[HISS] Ga4AlN2As3 in R3m, (11-20) surface, 5.5 Å film (remark: doubtful: it includes the strain energy of another functional's geometry): surface energy σ = 0.47 J/m2
[HSE06] Fe3Co3Pt2Ni2 in P4mm: average DOS within approximately ±0.2 eV of the Fermi level = 0.258 states/eV per atom, spin polarization near the Fermi level = -24.48 %, highest spin moment of any atom = 3.343 μB